Calculated properties

Q: What does PBEsol ΔSCF on r²SCAN+rVV10 geometries give for a C atom (in C7H11HfN; bonded to H, 2 C and Hf; one of 5 alike) of the adsorbed product of the step O-H* + O-Hf(C5H5)(NMe2)2* → (O)2Hf(C5H5)(NMe2)* + HNMe2 (earlier: HfCp(NMe2)3 binds at O-H and loses NMe2 as HNMe2) on amorphous SiO2 with 4.1 OH groups/nm² (0.69 nm⁻² coverage) (remark: its lab check passed, but had no case like this; one small patch, and a learned potential made the glass; the surface is metastable, as it has a lower form; the product may have lower forms)?
A: The EB(C 1s) (adsorbate-free surface E_vac = 0, calibrated to one experimental line) is 290.73 eV.